r2SCAN+rVV10 run on amorphous SiO2 surface with OH at an areal density of 4.1 nm⁻², C atom (in a molecule with no bond to the surface; bonded to 3 H and C) of intact adsorbed Si(nPr)(OMe)3, coverage 0.69 per nm² (remark: one small patch, and a learned potential made the glass; the surface is metastable, as it has a lower form) finished: C–H bond length = 1.09 angstrom, internuclear distance of the carbon-carbon bond = 1.52 angstrom, perpendicular height above the outermost heavy atom of the adsorbate-free substrate = -1.7 angstrom